- AlAs7Ga6 (space group R3), neutral Ga vacancy (site 2 of 2), 42-atom host supercell, chemical potentials taken from the elemental phases: HSE06 (remark: doubtful: it includes the strain energy of another functional's geometry) defect formation energy 4.45 eV
- Cs2HgClBr3 (space group Immm), (100) surface, 13.6 Å film: PET-OMAD-S+D3(BJ) (machine-learned potential) surface energy 0.27 J/m2
- InN8Sc6Y (space group C2/m), N-site Si (next to 4 Sc and 2 Y), on 1 of 16 sublattice sites: PBEsol substitution energy 6.97 eV
- CuLi14MnO9 (space group P3), neutral Li vacancy (site 4 of 6), calculated in a cell of 25 atoms: PBEsol (remark: doubtful: the result may have an error that comes from the set-up or the analysis) mean outward shift of the defect site's first shell of neighbours -0.112 Å
- GaSF (space group Pnnm), sheet, 3 layers: PET-OMat-S+D3(BJ) (machine-learned potential) cleavage energy 0.37 J/m2
- AgCl6Tl2V, (10-10) thin film, about 12 Å thick, orientation given in the ordered crystal's axes, with iodine in place of the outermost chlorine: r2SCAN largest spin moment on one atom 1.834 μB
- hashemite (BaCrO4), Cr-site vanadium, on 1 of 8 sublattice sites: r2SCAN substitution energy 0.18 eV
- Ag7Cu3 (space group R-3m): r2SCAN+D3(BJ)-ATM density of states within about 0.4 eV of the Fermi level 0.271 states/eV per atom